Calculated properties

Crystal, Space group, System, Method, Remark, Electron effective mass m* [m₀]
PbSrHf₂O₆, Amm2, -, GGA-PBE, -, 0.96
KNaH4N2, Pm, at 1.5 GPa, r2SCAN meta-GGA, -, 0.44
PbHgSe₂, P3m1, -, TASK, -, 0.36
Ge2Si, I-4m2, -, rev-vdW-DF2, -, 0.12
Ga₂CS, R3m, -, r2SCAN+rVV10, -, 0.33
Al₃As₂P, Cmc2₁, -, PW91, doubtful, 0.31
scandium aluminate, C2/c, under 4 GPa, GGA-PBE, -, 2.29
ScGa₂AlN₄, Pm, uniaxial strain ε = +2% along [010], GGA-PBEsol, -, 0.26
LiBaLaTeO₆, F-43m, under 8 GPa, r2SCAN meta-GGA, doubtful, 2.26
Zn₃S₂Se, P3m1, -, PW91, -, 0.14
vacancy-ordered double perovskite Rb2SnCl6, Fm-3m, -3% uniaxial strain along [110], AM05, -, 0.54
hexagonal Rb3Sb, P63/mmc, -, GLLB-SC, -, 0.25
LuAP, R3c, +1.6% (0001) biaxial strain, GGA-PBEsol, -, 0.37
Pb₂TiSnO₆, Pmm2, -, MS2, -, 0.51
ordered Sn₀.₅Ge₀.₅Se, -, 2D form, PW91, "doubtful: the k-points may have missed a band edge, or a crossing of bands", 1.11
ordered Zr₀.₅Hf₀.₅O₂, Pnc2, -, WC, -, 1.23
ordered SnS₀.₅Se₀.₅, Pmn2₁, uniaxial strain ε = +1% along [001], vdW-DF-C09, -, 0.19
ordered Bi₂S₁.₅Te₁.₅, -, 2D form, GGA-PBEsol, -, 0.12
Pb₃STe₂, I4/mmm, "under biaxial strain of +1.6% in the (001) plane, other dimensions fixed", GGA-PBE, -, 0.18
ordered Zr₀.₅Ti₀.₅O₂, Cmmm, -, GGA-PBEsol, doubtful, 0.89
cadmium chloride, P4₂/mnm, -, GGA-PBE, -, 0.30
ordered Sc₀.₂₅In₀.₇₅N, Cm, -, GGA-PBE, -, 0.12
Sb4Se3Te3, -, sheet, GGA-PBE, doubtful: the gap is so narrow that the bands may be inverted, 0.11
Cs₆CuAgO₂, P-6m2, -1% (0001) biaxial strain, GGA-PBEsol, -, 0.53
Cd₇S₅Se₂, I-4m2, under +2.25% shear between [001] and [110], GGA-PBEsol, -, 0.09
Ba2TiPbO6, P4/mmm, -, PW91, -, 0.29
Zn5S4Se, R3m, -, PBE+D3, -, 0.17
Sc2Al3BN6, P3m1, -, GGA-PBE, -, 0.70
cubic AlLaO₃, Pm-3m, "+3% uniaxial deformation along [110], cell otherwise fixed", GGA-PBEsol, -, 0.52
tin selenide, -, "2D form, isotropic in-plane strain of -1%", GGA-PBE, -, 0.12
Ge₃HfO₈, Immm, uniaxial strain ε = +1.5% along [010], GGA-PBEsol, -, 0.27
TlO₄Cl, F-43m, -, revPBE, -, 0.83